Sr2VF7 (strontium vanadium fluoride) (space group P2_1/c)
functional: DFT-HSE06
theoretical band-gap energy: 4.4 eV

BaDy2PdO5 (barium dysprosium palladium oxide) (space group P4/mbm)
functional: r2SCAN shifted to the HSE06 gap
index of refraction at 589 nm for light polarized perpendicular to the c-axis: 2.17
index of refraction for c-polarized light (589 nm): 2.27